According to r²SCAN, As_i at the interstitial-type Frank partial in Si (space group No. 227) (Burgers vector 1/3⟨111⟩, line along ⟨110⟩, fault plane (111), core structure: 5/7 ring, with every atom fourfold, one defect per 15.4 Å of line) (remark: this method missed its lab check) has a binding energy to the dislocation (positive if they attract, Fermi level 0.16 eV above the valence band) of 2.93 eV and a binding energy to the dislocation (positive if they attract, Fermi level 0.42 eV above the valence band) of 2.67 eV.